{"compound": "zinc-blende Si0.5Ge0.5", "space_group": "No. 216", "system": "Pd substituting for Si, an ordered alloy, charge +1, spin 1/2, about C3v symmetry, nucleus: Si with 4 Ge at 2.40 Å, 5.99 Å from the atom with the most spin, mean of 3 alike", "method": "r2SCAN on HSE06 geometries", "remark": "sensitive to the k-mesh; the isotropic part lacks core polarization", "isotropic hyperfine constant a(²⁹Si) [MHz]": -9.88, "anisotropic HF interaction constant b for ²⁹Si (defined by A∥ = a + 2b) [MHz]": -1.91}
{"compound": "HfSiO4", "space_group": "I41/amd", "system": "P on Si's site next to Ti on Hf's site, charge -2, spin 1/2, about C1 symmetry, nucleus: Si with 4 O at 1.62 to 1.63 Å, 3.46 Å from the atom with the most spin", "method": "DD-PBE0 on HSE06 geometries", "remark": "the isotropic part lacks core polarization", "isotropic hyperfine constant a(²⁹Si) [MHz]": -5.94, "anisotropic HF interaction constant b for ²⁹Si (defined by A∥ = a + 2b) [MHz]": -0.67}
{"compound": "beta-Si3N4", "system": "Hf–Si complex (Hf_Si–Si_N), charge 0, spin 1/2, on the N site with 3 Si at a mean 1.74 Å, about C1 symmetry, nucleus: Si with 1 N at 2.03 Å and 2 Si at 2.34 to 2.35 Å, part of the defect and with the most spin", "method": "DD-PBE0 on HSE06 geometries", "remark": "the isotropic part lacks core polarization", "isotropic hyperfine constant a(²⁹Si) [MHz]": -93.1, "anisotropic HF interaction constant b for ²⁹Si (defined by A∥ = a + 2b) [MHz]": -58.0}
{"compound": "quartz (SiO2)", "space_group": "No. 154", "system": "B–K complex (B_Si–K_i), charge +1, spin 1/2, about C1 symmetry, nucleus: Si with 4 O at 1.60 to 1.62 Å, 3.78 Å from the atom with the most spin", "method": "hybrid DFT (HSE06)", "remark": "the isotropic part lacks core polarization", "isotropic hyperfine constant a(²⁹Si) [MHz]": 2.45, "anisotropic HF interaction constant b for ²⁹Si (defined by A∥ = a + 2b) [MHz]": -0.36}
{"compound": "4H-SiC", "space_group": "P63mc", "system": "vanadium (V, which isn't a vacancy) on Si's site next to interstitial F, 4H polytype, charge -2, spin 1, on the hexagonal site of Si, about Cs symmetry, nucleus: Si with 4 C at 1.84 to 1.89 Å, 3.08 Å from the atom with the most spin, mean of 3 alike", "method": "PBEsol on HSE06 geometries", "remark": "the isotropic part lacks core polarization", "isotropic hyperfine constant a(²⁹Si) [MHz]": -19.7, "anisotropic HF interaction constant b for ²⁹Si (defined by A∥ = a + 2b) [MHz]": -0.77}
{"compound": "diamond cubic Si", "system": "Pt–Sb complex (Pt_Si–Sb_Si), charge 0, spin 1/2, about Cs symmetry, nucleus: Si with 4 Si at 2.35 to 2.37 Å, 3.85 Å from the atom with the most spin, mean of 2 alike", "method": "PBEsol on HSE06 geometries", "remark": "the isotropic part lacks core polarization", "isotropic hyperfine constant a(²⁹Si) [MHz]": -28.8, "anisotropic HF interaction constant b for ²⁹Si (defined by A∥ = a + 2b) [MHz]": -3.76}
{"compound": "sinoite (Si2N2O)", "system": "Cr substituting for Si, charge +1, spin 1/2, about C1 symmetry, nucleus: Si with 1 O at 1.61 Å and 3 N at 1.70 to 1.77 Å, 3.0 Å from the atom with the most spin", "method": "hybrid DFT (HSE06)", "remark": "the isotropic part lacks core polarization", "isotropic hyperfine constant a(²⁹Si) [MHz]": -24.7, "anisotropic HF interaction constant b for ²⁹Si (defined by A∥ = a + 2b) [MHz]": -2.17}
{"compound": "ZrSiO4", "space_group": "I41/amd", "system": "N on O's site next to P on Si's site, charge +1, spin 1/2, about Cs symmetry, nucleus: Si with 4 O at 1.62 to 1.63 Å, 3.55 Å from the atom with the most spin, mean of 2 alike", "method": "DD-PBE0 on HSE06 geometries", "remark": "the isotropic part lacks core polarization", "isotropic hyperfine constant a(²⁹Si) [MHz]": 0.83, "anisotropic HF interaction constant b for ²⁹Si (defined by A∥ = a + 2b) [MHz]": -0.34}
{"compound": "monoclinic HfO2", "system": "Nb–Si complex (Nb_Hf–Si_Hf), charge -1, spin 1, about C1 symmetry, nucleus: Si with 5 O at 1.69 to 1.86 Å, part of the defect, 3.26 Å from the atom with the most spin", "method": "r2SCAN on HSE06 geometries", "remark": "the isotropic part lacks core polarization", "isotropic hyperfine constant a(²⁹Si) [MHz]": -52.7, "anisotropic HF interaction constant b for ²⁹Si (defined by A∥ = a + 2b) [MHz]": -1.17}
{"compound": "C", "space_group": "No. 227", "system": "B–Si complex (B_C–Si_C), charge 0, spin 1/2, about C3v symmetry, nucleus: Si with 3 C at 1.73 Å and 1 B at 1.83 Å, part of the defect, 1.83 Å from the atom with the most spin", "method": "DD-PBE0 on HSE06 geometries", "remark": "the isotropic part lacks core polarization", "isotropic hyperfine constant a(²⁹Si) [MHz]": -136, "anisotropic HF interaction constant b for ²⁹Si (defined by A∥ = a + 2b) [MHz]": -47.6}